compound	space group	case	functional	remark	result
Au	Fm-3m, #225	Au-vacancy-assisted migration of Au-site Mn, fcc	DFT (r2SCAN)	-	ΔEm for 3D migration 0.66 eV; highest saddle-point energy for solute jumps 0.66 eV; diffusion activation energy 1.06 eV; energy of vacancy formation 0.46 eV; vacancy–solute binding energy (positive values indicate attraction) 0.05 eV
guanajuatite (Bi2Se3)	-	Se-on-Bi antisite defect (Se(Bi)), crystallographic site 4c, frac. coords. [0.01, 0.25, 0.17]	r²SCAN+rVV10 with HSE06 band edges	-	zero-phonon line for hole capture in charge state 0 0.91 eV; Franck–Condon shift for hole capture at charge 0 0.56 eV; average phonon energy for hole capture in charge state 0 9 meV; lower bound to the Huang-Rhys S factor for hole capture at a centre in charge state 0 62.5; classical hole capture barrier from the configuration coordinate diagram (initial charge 0) 0.05 eV
Li3BS3	Pnma, #62	Cr replacing Li (Cr(Li)), position 8d, fractional coordinates 0.17, 0.51, 0.6, growth limit with the lowest E_form for this defect	r²SCAN with HSE06 band edges	further charges may be stable	energy of defect formation with the Fermi level at the gap centre 2.10 eV
Cr0.5Zr0.5B2	P6/mmm, #191	random-alloy phase	DFT (r2SCAN)	-	atomic volume 9.2 Å³/atom
SrMgSbF	P4/nmm, #129	vacancy on the F sublattice (V(F))	r²SCAN with HSE06 band edges	-	PL FWHM (300 K, hole capture, initial charge 0) 0.41 eV
Cs3Tb2DyS6	C2/m, #12	Pm replacing Tb (Pm(Tb))	r²SCAN+rVV10 with HSE06 band edges	4f levels left out	ε(0/+1) − Ev 0.01 eV; donor ionization energy (0/+1) 2.98 eV
sapphire (Al2O3)	-	Si–Cl complex (Si(Al)–Cl(O))	PBE0	-	ε(0/+2) − Ev 6.47 eV; acceptor ionization energy (-1/0) 7.59 eV
Cd2P6O17	P2_1/c, #14	In replacing Cd (In(Cd))	r²SCAN with HSE06 band edges	By its imaginary polar vibration the perfect crystal would distort at 0 K, and these numbers are for the undistorted form	ε(-1/+1) − Ev 4.90 eV; Ec − ε(-1/+1) 1.54 eV
K2Ni(SO4)2·6H2O (10-2)	P2_1/c, #14	top layer a half-occupied layer of H, then a half-occupied layer of H and H	r²SCAN+U	-	Δz of surface H (positive away from the slab center) -0.79 Å
CdGeAsP (001)	Cc, #9	top layer a half-occupied layer of AsP, then CdGe, from the bulk band edges	DFT (r2SCAN)	-	E_vac − E_VBM 5.22 eV
scheelite-type YVO4 (001)	-	top layer 2 O, then YV, from the bulk band edges	DFT (r2SCAN)	-	E_vac − E_VBM 7.57 eV
La2W3O12	C2/c, #15	-	DFT (r2SCAN)	-	calculated VBM–CBM gap 4.28 eV
c-Si	-	F–S complex (F(i)–S(Si))	hybrid DFT (HSE06)	-	ε(0/+1) − Ev 1.08 eV; donor ionization energy (0/+1) 0.07 eV
Y2FeCrO6 (010)	P2_1/c, #14	top layer 2 O, then Y	r²SCAN+U	-	Δz of surface O (positive away from the slab center) -0.23 Å
Sr4CoO6	R-3c	(11-20) surface, ending in 2 Sr over 2 O	r²SCAN+U	-	calculated surface bandgap Eg 1.36 eV
BaLaCuTe3	Pnma	(101) surface, ending in Cu over Te and Te	r²SCAN+rVV10	-	Δz of surface Cu (positive away from the slab center) -0.65 Å
Ca3AsCl3	Pm-3m, #221	Li replacing Ca (Li(Ca)), growth conditions giving the lowest defect formation energy	r²SCAN+rVV10 with HSE06 band edges	further charges may be stable	energy of defect formation with the Fermi level at the gap centre 0.55 eV
Ag8GeS6	Pna21	Fe on Ge's site	hybrid DFT (HSE06)	-	acceptor ionization energy (-1/0) 0.24 eV; Ec − ε(-1/0) 1.29 eV
W7MoSe16	P-6m2, #187	Mo-on-W antisite defect (Mo(W)), lattice site 3j, frac. coords. 0.5 0.5 0, grown under conditions where the defect forms most readily	r²SCAN+rVV10 with HSE06 band edges	-	energy of defect formation with the Fermi level at the gap centre -0.02 eV
Sr5Rh14B10	Fmmm	(115) surface, ending in Sr over 3 B	DFT (r2SCAN)	-	isotropic surface stress f (tensile positive) 1.4 N/m
Ga2O3	-	Ta hopping between interstitial positions, β-phase, 3+ charge state	hybrid DFT (HSE06)	In r2SCAN a form with the displaced host atom further from the guest, or the host further rearranged, lies up to 0.5 eV below the lowest compact form; this method missed its lab check	migration energy along the [0 0 1] direction 1.33 eV
Zn3Se2S	Cc, #9	S-on-Zn antisite defect (S(Zn)), 4a (0.02, 0.42, 0.01)	DD-RSH-CAM	-	ε(-2/-1) − Ev 2.24 eV; Ec − ε(-2/-1) 1.07 eV
MgAl2SiN4	I-42m, #121	vacancy on the Mg sublattice (V(Mg))	hybrid DFT (HSE06)	further charges may be stable	ε(-2/-1) − Ev 2.18 eV; Ec − ε(-2/-1) 2.30 eV
KTeOF3 (20-1)	P2_1, #4	top layer a half-occupied layer of F, then K, Te, a half-occupied layer of F and O2F2	DFT (r2SCAN)	-	filled surface-state level above Ev 0.15 eV; energy separation of unfilled surface states below the conduction-band bottom 0.22 eV; isotropic surface stress f (tensile positive) 0.0 N/m